According to PET-OMat-S (machine-learned potential), monoclinic Co2 Fe1 in #15 (remark: without LO-TO splitting) has a highest optical phonon frequency at Γ of 284 cm^-1.
According to DFT (r2SCAN), Al2PAs in P3m1 (-1.2% biaxial strain in the (0001) plane) (remark: without LO-TO splitting) has a highest optical phonon frequency at Γ of 428 cm^-1.
At the DFT (PBEsol) level, rhombohedral Ge4 Ni2 Ru1 in #166 (remark: without LO-TO splitting) shows a highest optical phonon frequency at Γ of 256 cm^-1.
At the DFT (PBEsol) level, triclinic Cu4 S1 Se7 Sn2 Zn2 in #1 (remark: without LO-TO splitting) shows a highest optical phonon frequency at Γ of 304 cm^-1.
According to DFT (PBEsol), CdZn5Se6 in R3m (remark: without LO-TO splitting) has a highest optical phonon frequency at Γ of 240 cm^-1.
At the optB88-vdW level, trigonal Ir1 K1 Se2 in #164 (remark: without LO-TO splitting) shows a highest optical phonon frequency at Γ of 208 cm^-1.
At the hybrid DFT (HSE06) level, tetragonal Ge2 La1 Mn1 Pd1 in #119 (external pressure of 5 GPa) (remark: without LO-TO splitting) shows a highest optical phonon frequency at Γ of 252 cm^-1.
At the DFT (PBEsol) level, orthorhombic Al2 As1 Ga1 In2 Sb4 in #44 (remark: without LO-TO splitting) shows a highest optical phonon frequency at Γ of 311 cm^-1.